r²SCAN run on tetragonal TaMgN2 (P4/mmm, No. 123) finished: lattice parameter along the a axis = 3.091 angstrom, c = 4.256 angstrom, mass per unit volume = 9.528 g/cm³, average nearest-neighbor distance = 2.128 angstrom, shortest interatomic contact = 2.128 angstrom
r²SCAN run on orthorhombic ZnCdSe2 (Pmc21, No. 26), (010) slab, d_slab = 21.6 Å finished: surface energy = 0.4 J/m2